DFT results

With HSE06 on r2SCAN+rVV10 geometries, we obtain for aluminum- and chlorine-doped tetragonal ZrO$_2$ (space group P42/nmc) with Al on 6.25% of the cation sites and Cl on 3.12% of the anion sites (stress-free, one quasi-random Zr30Al2O62Cl2 cell) (remark: not checked against measurements) a calculated energy band gap (counting any defect levels) of 5.5 eV.
With HSE06 on r2SCAN+rVV10 geometries, we obtain for Hf$_{0.5}$Zr$_{0.5}$O$_2$:Na (6.25 cat%) in the monoclinic P21/c phase with compensating V_O on 4.69% of sites (stress-free, one quasi-random Hf15Zr15Na2O61 cell) (remark: not checked against measurements) a calculated energy band gap (counting any defect levels) of 5.2 eV.
Calculations on wz-AlN:Zn,Ge with 16.7% Zn and 16.7% Ge as percentages of all cation sites (stress-free, one quasi-random Al32Zn8Ge8N48 cell, lowest unconstrained path found for polarization reversal in 48 formula units) with HSE06 on r2SCAN+rVV10 geometries yield a calculated energy band gap (at the transition state) of 3.1 eV.
Calculations on a sheet of NbOI$_2$-type NbOFCl, F side up and Cl side down (relaxed from a polar start) with HSE06 on r2SCAN+rVV10 geometries (remark: not checked against measurements; another form is lower than the polar one) yield a calculated energy band gap of 1.6 eV.
Calculations on zinc-blende Al$_{0.75}$Sc$_{0.25}$N co-doped with 8.33% Si on the cation sublattice and 8.33% C on the anion sublattice (stress-free, one quasi-random Al32Sc12Si4C4N44 cell) with HSE06 on r2SCAN+rVV10 geometries (remark: this method missed its lab check) yield a calculated energy band gap (counting any defect levels) of 3.0 eV.
Calculations on antipolar orthorhombic (Pbca) HfO2 with S on 1.56% of the anion sites (stress-free, Hf32O63S cell) with GGA-PBEsol (remark: not checked against measurements) yield a calculated energy band gap (counting any defect levels) of 3.4 eV.
Calculations on HfO$_2$ (Pca2₁) doped with Ti at 12.5% of the cation sublattice ((001) film at -2% biaxial strain, one quasi-random Hf28Ti4O64 cell, uniform polarization reversal through the tetragonal structure) with HSE06 on r2SCAN+rVV10 geometries (remark: the tetragonal structure is distorted) yield a calculated energy band gap (at the transition state) of 4.7 eV.
Calculations on polar Pca2₁ orthorhombic ZrO$_2$ ((011) film at +2% biaxial strain, uniform polarization reversal with oxygen crossing the cation planes, through Pbcm) with HSE06 on r2SCAN+rVV10 geometries yield a calculated energy band gap (at the transition state) of 5.5 eV.
With LDA, we obtain for B1-phase Al$_{0.75}$Sc$_{0.25}$N with Zn occupying 8.33% and Zr occupying 8.33% of cation sites (stress-free, one quasi-random Al28Sc12Zr4Zn4N48 cell) (remark: the same calculation in HSE06 missed its lab check) a calculated energy band gap (counting any defect levels) of 0.4 eV.
Calculations on polar orthorhombic (Pca21) Hf0.5Zr0.5O2 with Mg on 6.25% of the cation sites and compensating vacancies on 3.12% of the O sites ((111) film at 0% biaxial strain, one quasi-random Hf15Zr15Mg2O62 cell, uniform polarization reversal through the tetragonal structure) with HSE06 on r2SCAN+rVV10 geometries (remark: the tetragonal structure is distorted) yield a calculated energy band gap (at the transition state) of 5.7 eV.
Calculations on Pca2₁ ZrO$_2$:C (1.56% anion-site substitution, 1.56% of O sites vacant for charge compensation) (stress-free, Zr32CO62 cell) with GGA-PBEsol (remark: not checked against measurements) yield a calculated energy band gap (counting any defect levels) of 2.5 eV.
Calculations on a bilayer of HfSSe (S-Hf-Se from the bottom) in AbC BaC stacking (sites lettered from the bottom, anions in capitals) with r2SCAN+rVV10 (remark: not checked against measurements) yield a calculated energy band gap of 1.1 eV.